Computed values

BLYP run on Y3Sn2Ge2 [Cmcm, no. 63] (remark: doubtful: it includes the strain energy of another functional's geometry) finished: excess enthalpy over a mechanical mixture of Cmcm Y3Ge4 and Cmcm Y3Sn4 = 2.856 meV atom⁻¹